| Crystal | Case | Theory | Remark | Result |
|---|---|---|---|---|
| CoSi₂(111) contact to Si(111) in the type-A epitaxial orientation, with boron substituted for silicon at the interface | 1.95×10¹⁴/cm² | r²SCAN | another sort of site lies lower; a nearly equal site gives another shift; the Fermi level reaches a band edge; a lone dopant may differ; an idealized interface; this method failed its lab check | change in the conduction-band Schottky barrier with dopant segregation (doped − undoped) 0.50 eV |
| PdCoO₂–InP(110) interface | - | r²SCAN | - | interface energy per unit area -1.72 J m⁻² |
| Sn_Si at the MoSi₂(110)/Si(111) interface | 1.95×10¹⁴/cm² | r²SCAN | a nearly equal site gives another shift; the contact is strongly strained; an idealized interface; this method failed its lab check | ΔE_seg (bulk Si → interface) -0.49 eV; bulk-to-interface segregation energy ΔE_seg (MoSi₂ bulk reference) -2.28 eV; relative solute energy in bulk MoSi₂ (solute in bulk Si taken as zero) 1.79 eV |
| D03 Fe₃Al(100)/orthorhombic PbZrO₃(001) stack | - | r2SCAN+rVV10 | this method failed a lab check: work of separation | work per unit area to separate the interface into two free surfaces 2.52 J m⁻² |
| Ge–GaAsSb (Sb fraction 0.125) heterointerface, strained to Ge (110) | - | HSE06 + SOC | this method failed a lab check: barrier for electrons | E_c(second layer) - E_c(first layer) -0.005 eV |
| Fm-3m YSe(100) on R-3m RbSmSe2(10-11) | - | r2SCAN+rVV10 with HSE06 band edges | this method failed a lab check: a barrier's change between two metals on one substrate; 4f levels left out | barrier height Φ_Bn 0.10 eV; barrier height Φ_Bp 2.42 eV |
| Ag(001)/KCl(110) | - | r2SCAN+rVV10 | - | vertical distance across the interface 2.80 Å |
| cubic VN(100)/cubic AcH₂(110) stack | - | r2SCAN+rVV10 | - | work per unit area to separate the interface into two free surfaces 1.34 J m⁻²; minimum atom–atom distance between film and substrate 2.57 Å; interfacial contact potential 1.93 eV |
| wurtz-stannite Cu₂CdSiSe₄(110) covered by orthorhombic MoP₂(010) | - | r2SCAN+rVV10 with HSE06 band edges | this method failed a lab check: a barrier's change between two metals on one substrate | barrier height Φ_Bn 0.91 eV; barrier height Φ_Bp 0.67 eV |
| tetragonal NbP(103)/orthorhombic NiSi(001) stack | - | r2SCAN+rVV10 | - | work per unit area to separate the interface into two free surfaces 2.95 J m⁻²; minimum atom–atom distance between film and substrate 2.24 Å; interfacial contact potential 0.42 eV |
| rhombohedral Sr₃P₂O₈(0001)/rutile CoF₂(101) stack | - | r2SCAN+rVV10 with HSE06 band edges | - | E_v(film) - E_v(substrate) 1.72 eV; E_c(film) - E_c(substrate) 4.29 eV |
| rhombohedral Ni₃C(011̄2)/fluorite-type PtIn₂(111) stack | - | r2SCAN+rVV10 | - | work per unit area to separate the interface into two free surfaces 2.90 J m⁻²; minimum atom–atom distance between film and substrate 2.44 Å; interfacial contact potential 0.28 eV |